DFT results

PET-OMAD-S (machine-learned potential) run on trigonal TlGa₄AlSb₆ (P3m1, no. 156) finished: minimum optical phonon frequency ω_min at the Γ point (imaginary modes negative) = 20.91 1/cm
rVV10 run on tetragonal TaVWRu (P4mm, no. 99), -1.5% uniaxial strain along [110] finished: density of electronic states g(E) within roughly 0.2 eV on either side of the Fermi level = 0.544 states/eV per atom, Fermi-surface average of vF = 3.145 10⁵ m/s, elastic strain energy = 2.866 meV/atom, σ (uniaxial, tension positive) = -3.813 GPa
r2SCAN+D3(BJ)-ATM run on monoclinic Sr₂ZrTiO₆ (C2/m, no. 12), +0.8% biaxial strain in the (001) plane finished: elastic strain energy = 1.608 meV/atom, average in-plane normal stress (+ tensile, − compressive) = 2.492 GPa
GGA-PBEsol run on rhombohedral Ga₇Sb₅As₂ (R3m, no. 160), at 1 GPa finished: volume = 26.4 A^3/atom